the gas-phase ion-pair formation e⁻ + FeOF → FeO⁺ + F⁻ + e⁻; PBE0-D3(BJ)//ωB97X-D3(BJ) (remark: not checked against measurements; a ground state's spin is unsure); thermochemical threshold energy at 0 K 10.30 eV
vacancy-compensated Y-doped Pca2₁ ZrO2, Y on 6.25% of cation sites and vacancies on 1.56% of O sites, film orientation (001), 0% biaxial strain, Zr30Y2O63 simulation cell, one quasi-random structure; GGA-PBEsol (remark: not checked against measurements); mean static permittivity (at fixed strain) 26.5; static permittivity normal to the film (at fixed strain) 28.9; mean optical permittivity 5.42; static permittivity along the long axis a (at fixed strain) 22.4; static permittivity along b (at fixed strain) 28.2; static permittivity along the polar axis c (at fixed strain) 28.9
Cl/Ru(0001) adlayer system with atomic Cl, simulation cell of 1.02 nm² in the surface plane; RPBE//rev-vdW-DF2; mean formation energy per adsorbate (1.0 per nm², against Cl2(g)) -2.10 eV; mean formation energy per adsorbate (2.9 per nm², against Cl2(g)) -2.10 eV; mean formation energy per adsorbate (3.9 per nm², against Cl2(g)) -2.10 eV; mean formation energy per adsorbate (5.9 per nm², against Cl2(g)) -1.99 eV; mean formation energy per adsorbate (6.9 per nm², against Cl2(g)) -1.92 eV; mean formation energy per adsorbate (7.9 per nm², against Cl2(g)) -1.78 eV
amorphous In-Ga-Zn oxide (In:Ga:Zn = 2:1:1), O atom (bonded to 2 Ga and 2 Zn; 3.79 Å from the defect) at an O vacancy (charge +2; the missing O was bonded to 2 In and 2 Zn; nearest metals Zn at 2.2 Å, Zn at 2.4 Å, In at 2.5 Å, In at 2.7 Å and Ga at 2.9 Å); LAK on r2SCAN geometries (remark: such values missed their lab check; a learned potential made the glass; includes a lasting rearrangement of the glass); quadrupole coupling C_Q of ¹⁷O 2.70 MHz
N on O's site in amorphous In-Ga oxide (In:Ga = 3:1), charge 0, with N bonded to Ga at 1.90 Å, Ga at 1.98 Å, In at 2.15 Å; r²SCAN (remark: a learned potential made the glass); Bader charge of that N -1.20 e
otherwise clean (10-10)-oriented AlN surface, reaction NH3(g) + H* → NH2* + H2(g) (exchange with a surface group; the molecule's H atom bonds to the surface group's H atom, and the rest of the molecule stays on the surface) at a surface Al atom, 1.23 nm² slab cell; r2SCAN+rVV10 (remark: not checked against measurements; a higher saddle may lie on the way; the barrier may be largely the molecule's release from another site; the saddle covers only a later part of the step; the saddle may be that of another motion); activation barrier (from the adsorbed state) 1.05 eV; transition-state energy (relative to the separated reactants) -1.05 eV; reverse barrier (from the adsorbed products) 0.04 eV; overall barrier (largest rise from any state to a later one, desorption included) 1.29 eV
In2O3 (amorphous), In atom (bonded to 6 O; 2.87 Å from the defect) at interstitial H (charge -1; as a hydroxyl; nearest metals In at 2.6 Å, In at 2.7 Å, In at 2.8 Å, In at 2.9 Å and In at 2.9 Å); r²SCAN (remark: such values missed their lab check, which had only other elements; a learned potential made the glass; it may ionize in a larger cell; metals trap two of the electrons, and in HSE06 such forms are almost never as stable as charge +1; includes a lasting rearrangement of the glass); quadrupole coupling C_Q of ¹¹⁵In 135 MHz; field-gradient asymmetry η 0.07
clean (010)-oriented NiSi surface (Pnma convention, b shorter than a and c), intact adsorbed SiBr4, 0.89 nm⁻² coverage; r2SCAN on r2SCAN+rVV10 geometries (remark: the thin slab distorts; the surface is metastable, as it has a lower form; at best metastable, as a reacted form is lower); work function with the adsorbate 4.17 eV
a free-standing (011) film of 8 cation layers cut from polar orthorhombic (Pca21) Hf0.5Zr0.5O2, polar axis c, Hf and Zr in alternate planes, with 2 H2O taken up on each face per 37 Å² cell; r2SCAN+rVV10 (remark: not checked against measurements; it may have no barrier to the lower form; only metastable); mean cation Bader charge in cation layer 7 (counted from the polarization's positive face) 2.66 e; mean cation Bader charge in cation layer 8 (counted from the polarization's positive face) 2.68 e
Ni_Se defect in a free-standing 2H-WSe2 monolayer; HSE (remark: such sites, shapes and spins missed their lab check); net spin moment (charge +1) 1 μB; distance from the Ni atom to its nearest neighbour, W (charge +1) 2.61 Å; Bader charge of the Ni atom (charge +1) 0.14 e; net spin moment (charge 0) 0.0 μB; distance from the Ni atom to its nearest neighbour, W (charge 0) 2.50 Å; Bader charge of the Ni atom (charge 0) -0.07 e
the transition state for diffusion of H into the Al-terminated Al3Ta(110) surface, 1.4 H atoms/nm², between its most stable site on the surface and that up to 2.15 Å deep; rev-vdW-DF2; height of H above the clean surface's top atoms -1.18 Å; distance from H to the nearest Al 1.74 Å; distance from H to the nearest Ta 1.79 Å; Bader charge of H -0.97 e
wurtzite GaN (space group P63mc), vacancy of Ga, charge -3, atom: Ga with 4 N at 1.85 to 1.99 Å, 3.1 Å from the defect; r²SCAN; Bader charge of Ga (ground state) 1.61 e; change in the Bader charge of Ga (from the perfect crystal) 0.00 e
gas-phase reaction HfCpCl3 + SiCl(OSiH3)3 → HfCl4 + Si(OSiH3)3(cyclo[CHCHCHCHCH]), second reactant: a molecular model of a chloride; surface modeled: silica; transition-state theory with Eckart tunneling on PW6B95-D3(BJ)//ωB97X-D3(BJ) (remark: not checked against measurements); log10 of the rate constant in cm³ molecule⁻¹ s⁻¹ (100 °C, high-pressure limit) -44.0; log10 of the rate constant in cm³ molecule⁻¹ s⁻¹ (200 °C, high-pressure limit) -38.6; log10 of the rate constant in cm³ molecule⁻¹ s⁻¹ (300 °C, high-pressure limit) -35.0; log10 of the rate constant in cm³ molecule⁻¹ s⁻¹ (400 °C, high-pressure limit) -32.4
HfIr3B4 (space group P63/m), r2SCAN lattice parameters and atomic positions; r2SCAN+SOC + Boltzmann transport with a constant mean free path (remark: not checked against measurements); transverse orbital magnetoresistance Δρ/ρ (averaged over three axes, with field times mean free path at 100 T nm) 0.87 %; transverse orbital magnetoresistance Δρ/ρ (averaged over three axes, with field times mean free path at 1000 T nm) 30 %; longitudinal orbital magnetoresistance Δρ/ρ (averaged over three axes, with field times mean free path at 100 T nm) 0.48 %; longitudinal orbital magnetoresistance Δρ/ρ (averaged over three axes, with field times mean free path at 1000 T nm) 17 %
methylated amorphous SiO2 as a model for SiOCH, with 2.8 Si–CH3 nm⁻² and 1.4 OH nm⁻², dicarbonyl(cyclopentadienyl)(ethyl)ruthenium adsorbed, 1.45 nm² supercell, gas pressure 10 Pa; transition-state theory on rev-vdW-DF2//r2SCAN+rVV10 (remark: not checked against measurements; one patch of a glass that a learned potential made; the slab may have a lower form); log10 of the equilibrium fractional coverage by the intact molecule, ignoring reactions (250 °C) -8.6
aqueous Si(OH)3-OSiH3 + HCl reaction (Si–O cleavage, SiO2 cluster model), with 3 extra water molecules treated explicitly, 1 mol L⁻¹ preassembled etchant, via an associative pathway; ωB97M-V/C-PCM//B3LYP-D4 (remark: this method missed its lab check); Gibbs energy barrier at 25 °C (largest rise from the reactants or any minimum reached first) 84.4 kJ/mol; log10 of the Eyring rate per bond in s⁻¹ (25 °C, 1 mol/L of preassociated etchant) -2.0
PH3 adsorbed on IrAl(110) exposing both Al and Ir atoms; detailed balance with unit sticking on rev-vdW-DF2 (remark: this method missed its lab check on binding energies); log10 of the desorption rate constant in s⁻¹ (200 °C) -2.1; log10 of the desorption rate constant in s⁻¹ (300 °C) 0.9; log10 of the desorption rate constant in s⁻¹ (400 °C) 3.1
[Pb(C3H4N2)(OH)(H2O)2]⁺(aq), distorted seesaw, singlet, ligand bound by 1 ring N, protonated at ring N; ligand, in any protonation state: pyrazole; ωB97M-V/SMD//B3LYP-D4 with no outer waters; intrinsic atomic orbital charge on Pb 1.25 e; intrinsic atomic orbital charge on the pyrazole ligand 0.16 e; intrinsic atomic orbital charge on the hydroxide ligand -0.62 e; mean intrinsic atomic orbital charge per water ligand 0.10 e; intrinsic atomic orbital charge on the most positive H 0.423 e
HfF4(100), reaction HfCl3* + F* + SiCl4(g) → HfCl4* + SiFCl3(g) at a top Hf atom (originally bonded to 6 F), 1.52 nm² cell; RPBE//r2SCAN+rVV10 (remark: not checked against measurements; a state may be metastable); reaction energy of the ligand's uptake 0.46 eV
initially adsorbate-free monoclinic ZrO2(-111) after uptake of 6.8 HF per nm², lateral cell area of 1.33 nm²; r2SCAN+rVV10 (remark: a rebuilt layer, which a real surface needn't reach); mean Bader charge (added F bonded to 1 Zr) -0.74 e; mean F-Zr bond length (added F bonded to 1 Zr) 1.979 Å
amorphous InGaZnO4 (cooled at 270 K/ps), O atom (bonded to 1 Ga and 2 Zn; 3.68 Å from the defect) at interstitial H (charge -1; as H on metal; nearest metals Ga at 1.7 Å, Zn at 1.8 Å, Zn at 2.6 Å, In at 3.0 Å and Ga at 3.1 Å); HSE06 on r2SCAN geometries (remark: such values missed their lab check; a learned potential made the glass; usually not the lowest form at this charge; the sign means little, as η is near 1); quadrupole coupling C_Q of ¹⁷O 4.86 MHz
Si(100)-(2×1), with one H on each dimer atom, etch step (*Si)SiF3 + HCl(g) → *SiH + SiClF3(g) (HCl breaking the last Si-Si back bond; once the site has reacted with 2 HF), 1.18 nm² cell; transition-state theory on rev-vdW-DF2//r2SCAN+rVV10 (remark: r2SCAN+rVV10 missed its lab check on barriers; a lower path may exist; other bonds change too); log10 of the rate of crossing the barrier in s⁻¹ (from the gas at 1 Torr, per free site, 25 °C) -22.3; log10 of the rate of crossing the barrier in s⁻¹ (from the gas at 1 Torr, per free site, 250 °C) -11.6; log10 of the rate of crossing the barrier in s⁻¹ (from the gas at 1 Torr, per free site, 600 °C) -5.8; log10 of the rate constant of crossing the barrier in s⁻¹ (from the adsorbed state, 25 °C) -15.6; log10 of the rate constant of crossing the barrier in s⁻¹ (from the adsorbed state, 250 °C) -4.1
gas-phase dissociative ionization e⁻ + Co(EtCp)H → Co(EtCp) + H⁺ + 2 e⁻; r2SCAN-D4//ωB97X-D3(BJ) (remark: not checked against measurements); thermochemical threshold energy at 0 K 16.67 eV
an isolated pair of neutral Re and Pt atoms, lowest electronic state found, spin-unrestricted; scalar-relativistic ωB97M-V (remark: unlike r2SCAN's); net number of unpaired spins (1.3 Å apart) 1